r²SCAN gives Hf3 N4 (C2/m) an average bond length from Hf to its 6 closest atoms of 2.210 Å.

GGA-PBEsol predicts that ordered PbHf0.5Ti0.5O3 (Cm) has an average bond length from Hf to its 6 closest atoms of 2.072 Å and an average bond length from Ti to its 6 closest atoms of 1.990 Å.